Computed values

1. PbSnMgTe3 (space group C2): PBEsol calculated band gap 0.0 eV
2. Ba3Sc2Bi4 (space group C2/m): HSE06 calculated band gap 0.8 eV
3. C12H8AgN5O3 (space group #5): HISS calculated band gap 3.8 eV
4. WMoSSe3 (space group #11), pressure: 1.5 GPa: GW (G0W0@PBE) calculated band gap 1.1 eV
5. NbW2CN2 (space group #38): PBEsol calculated band gap 0.0 eV
6. In2Al2STe3 (space group P3m1): r2SCANh calculated band gap 1.3 eV
7. LiGaSe2 (space group Ibam): HSE06+D3 calculated band gap 2.7 eV [experimental value: LiGaSe2 (Pna21): band gap = 3.34 eV (single crystal, 298 K)]
8. Co2Ga2Se5 (space group #164), keeping the Mn2Ga2Se5 lattice: HSE06 calculated band gap 0.0 eV
9. O (space group #12), pressure: 3 GPa: r2SCAN+D3(BJ) calculated band gap 1.0 eV
10. C4H4TlI3N2 (space group #2), pressure: 2 GPa: HSEsol calculated band gap 2.5 eV
11. TiSb3P (space group #6), +2% uniaxial deformation along [010]: optPBE-vdW calculated band gap 0.0 eV
12. SrCaO2 (space group R-3m), -2% biaxial strain in the (0001) plane: HSE06 calculated band gap 4.9 eV
13. CaBi2O6 (space group #162), ε_biax = -1% in the (10-10) plane: MN15 calculated band gap 4.4 eV
14. C4H4AlI3N2 (space group #2): HSE06+D3(BJ) calculated band gap 3.2 eV
15. SrCuMnGe2 (space group I-4m2), +2% uniaxial strain along [001]: HSEsol calculated band gap 0.0 eV
16. SrPb4Se4S (space group #71): HSE06 calculated band gap 1.4 eV